Simulation summary

Compound	Symmetry	Functional	Result
Co9CaSi4	I4/mcm, No. 140	r2SCAN	mean Bader charge (Ca) 1.42 e; mean Bader charge (Co) -0.24 e; mean Bader charge (Si) 0.19 e
Cs2ThCl6	P-3m1	r²SCAN+rVV10	mean Bader charge (Cs) 0.88 e; mean Bader charge (Th) 2.60 e; mean Bader charge (Cl) -0.73 e